Compound; Symmetry; Case; Functional; Calculated electronic band gap [eV]
Ba2SnGeO6; No. 123; -; HSE06 hybrid DFT; 1.86
C5H5Br5; No. 14; at a pressure of 4 GPa; HSE06+D3(BJ); 4.72